Computed values

Ca2AgSi3 [Fmmm]
functional: r²SCAN
volumetric mass density: 3.51 g/cm³
decomposition energy ΔEd (compound minus competing phases): -80 meV/atom
cohesive energy of the solid: 4.02 eV/atom
Fermi-level density of states: 0.13 per eV per atom

triclinic AsP3Tc [P-1, triclinic]
functional: r²SCAN
volumetric mass density: 5.27 g/cm³
decomposition energy ΔEd (compound minus competing phases): 8 meV/atom
cohesive energy of the solid: 4.27 eV/atom

triclinic sodium manganese trifluoride [P1, triclinic]
functional: r²SCAN
volumetric mass density: 3.41 g/cm³
cohesive energy of the solid: 4.30 eV/atom
observed: NaMnF3 (Pnma): density = 3.508 g/cm³ (X-ray density)

monoclinic CsHgO4PXe [C2, monoclinic]
functional: r²SCAN+rVV10
volumetric mass density: 4.99 g/cm³
cohesive energy of the solid: 3.67 eV/atom

monoclinic Li3MnO7Sn2 [C2/c, monoclinic]
functional: r²SCAN+U
volumetric mass density: 5.06 g/cm³
decomposition energy ΔEd (compound minus competing phases): 68 meV/atom

MgGeTeO6 [P312]
functional: r²SCAN
volumetric mass density: 5.47 g/cm³
decomposition energy ΔEd (compound minus competing phases): -2 meV/atom
cohesive energy of the solid: 4.56 eV/atom

orthorhombic Be2Ni4Si2Ta3 [Immm, orthorhombic]
functional: GGA-PBE
volumetric mass density: 10.29 g/cm³
decomposition energy ΔEd (compound minus competing phases): 110 meV/atom
cohesive energy of the solid: 5.91 eV/atom
Fermi-level density of states: 0.45 per eV per atom

orthorhombic Cs2Te3Ti [Cmcm, orthorhombic]
functional: GGA-PBE
volumetric mass density: 3.61 g/cm³
decomposition energy ΔEd (compound minus competing phases): 60 meV/atom
cohesive energy of the solid: 3.23 eV/atom

hexagonal rhodium silicide [P6_3/mmc, hexagonal]
functional: r²SCAN
volumetric mass density: 7.45 g/cm³
decomposition energy ΔEd (compound minus competing phases): 192 meV/atom
cohesive energy of the solid: 5.71 eV/atom
Fermi-level density of states: 0.34 per eV per atom
observed: RhSi (B20, P213): density = 8.5 g/cm³ (X-ray density)

tetragonal Li5SbTe [P4/mmm, tetragonal]
functional: GGA-PBE
volumetric mass density: 3.37 g/cm³
decomposition energy ΔEd (compound minus competing phases): 26 meV/atom
cohesive energy of the solid: 2.67 eV/atom

rhombohedral GaS2Sc [R-3m, rhombohedral]
functional: r²SCAN
volumetric mass density: 3.54 g/cm³
cohesive energy of the solid: 4.60 eV/atom

orthorhombic Fe3MnO5 [Cmcm, orthorhombic]
functional: r²SCAN+U
volumetric mass density: 5.46 g/cm³
decomposition energy ΔEd (compound minus competing phases): 52 meV/atom

CoFeCl6 [R3]
functional: r²SCAN+U
volumetric mass density: 2.95 g/cm³
decomposition energy ΔEd (compound minus competing phases): 54 meV/atom

RuRh2PtAl4 [I4/mmm]
functional: r²SCAN
volumetric mass density: 9.46 g/cm³
decomposition energy ΔEd (compound minus competing phases): 22 meV/atom
cohesive energy of the solid: 5.73 eV/atom
Fermi-level density of states: 0.24 per eV per atom

MgNiGa [P63/mmc], no spin
functional: r²SCAN
volumetric mass density: 5.86 g/cm³
cohesive energy of the solid: 3.34 eV/atom
Fermi-level density of states: 0.38 per eV per atom

tetragonal Ge3Hf2Ta3Yb [P4/nmm, tetragonal]
functional: r²SCAN
volumetric mass density: 12.46 g/cm³
decomposition energy ΔEd (compound minus competing phases): 31 meV/atom
cohesive energy of the solid: 6.17 eV/atom
Fermi-level density of states: 0.40 per eV per atom